At the LAK with a full core hole on r2SCAN geometries level, an O atom (neighbours Ga at 1.89 Å (which has 4 O), Ga at 1.90 Å (4 O), Ga at 1.97 Å (4 O); 3.83 Å from the defect) at an O vacancy (charge +2; the missing O was bonded to 2 In and 1 Ga; nearest metals In at 2.5 Å, Ga at 3.0 Å, In at 3.0 Å, Zn at 3.1 Å and In at 3.3 Å) in amorphous InGaZnO4 of low density (5.53 g/cm³) (1 eV broadening, energy scale calibrated to ZnO's measured peak) (remark: not checked against measurements; a learned potential made the glass) shows an oxygen K-edge photoabsorption cross section at peak 1 of 2 of 1.49 Mb and an O K-edge XAS intensity at the top of peak 2 of 2 (as a cross section) of 0.57 Mb.